Computed values

compound, space group, theory, valence-band separation E_v1 − E_v2 [eV]
monoclinic Sr2PtHfO6, C2/m, r2SCAN meta-GGA, 0.01
triclinic Cs4PdP2S8, P-1, r2SCAN+rVV10, 0.00
monoclinic Cs2Zn4V4O15, C2/c, r2SCAN meta-GGA, 0.00
C14H10Br2N2, P21/c, r2SCAN+rVV10, 0.00